Calculated properties

[r2SCAN] TmCu₄Ag (#216): D_calc = 10.16 g/cm³, E_compound − E_competing phases = -51 meV/atom, DOS(EF) = 0.56 per eV per atom